We ran HISS on an O vacancy near the interface of SiO2 deposited on the polar faces of GaN (0.7 Å into amorphous SiO2 from interface 1 (Ga face, (0001), of GaN), site bonded to 2 Ga + 1 Si) (remark: one site in one model; a metastable level in HSE06; the same calculation in HSE06 missed its lab check) and found that its thermodynamic charge transition level ε(+2/+1) referenced to the GaN valence band maximum is 2.51 eV and its thermodynamic charge transition level ε(+1/0) referenced to the GaN valence band maximum is 1.96 eV.

When an H interstitial near where pseudomorphic Al0.25Ga0.75N meets the (0001) face of GaN (5.2 Å into the Al0.25Ga0.75N from interface 2, the N face, (000-1), of GaN against Al0.25Ga0.75N, bonded to 1 Ga + 1 N at charge +1, bonded to 3 Ga at charge -1) is calculated with DFT (r2SCAN) (remark: one site in one model; the same calculation in HSE06 missed its lab check), the thermodynamic charge transition level ε(+1/-1) referenced to the GaN valence band maximum is 2.14 eV.

We ran DFT (r2SCAN) on interstitial H near the interface of Si3N4 on the polar faces of GaN (in amorphous Si3N4, 1.8 Å from interface 2 with N-face GaN(000-1), bonded to 1 N in charge state +1 and to 1 Si in charge state -1) (remark: one site in one model; one charge is only metastable; its depth differs with its charge; the same calculation in HSE06 missed its lab check) and found that its thermodynamic charge transition level ε(+1/-1) referenced to the GaN valence band maximum is 2.75 eV.

We ran hybrid DFT (HSE06) on a Ga vacancy near the interface of Al2O3 on GaN(0001) (6.1 Å inside GaN from its Ga-polar (0001) interface with Al2O3 (interface 1), bonded to 4 N) (remark: one site in one model; a metastable level; the defect moves or rebonds away from this site; not converged with the cell's size; this method missed its lab check) and found that its thermodynamic charge transition level ε(+3/0) referenced to the GaN valence band maximum is 1.02 eV.

We ran HISS on an H interstitial defect near the Al2SiO5–GaN(0001) interface (5.1 Å into the GaN from interface 2, the N face, (000-1), of GaN against Al2SiO5, bonded to 1 Ga + 1 N at charge +1, bonded to 3 Ga at charge -1) (remark: one site in one model; a metastable level in HSE06; the same calculation in HSE06 missed its lab check) and found that its thermodynamic charge transition level ε(0/-1) referenced to the GaN valence band maximum is 2.29 eV.

We ran TASK on an N DB with three Ga back bonds near the HfO2/(0001) GaN interface (distance from interface 2 1.2 Å, within GaN, (000-1) N-face in contact with HfO2) (remark: one site in one model; the same calculation in HSE06 failed its lab check on Si and SiC) and found that its thermodynamic charge transition level ε(0/-1) referenced to the GaN valence band maximum is 0.17 eV.

When V_Ga close to the coherent Al0.5Ga0.5N/GaN(0001) heterointerface, Al0.5Ga0.5N strained to GaN (in Al0.5Ga0.5N, 6.0 Å from interface 2 (GaN (000-1), N face, against Al0.5Ga0.5N), 4 N neighbours) is calculated with HISS (remark: one site in one model; the defect moves or rebonds away from this site; includes a wider rearrangement of the stack; not converged with the cell's size; the same calculation in HSE06 missed its lab check), the thermodynamic charge transition level ε(+4/+3) referenced to the GaN valence band maximum is 0.25 eV.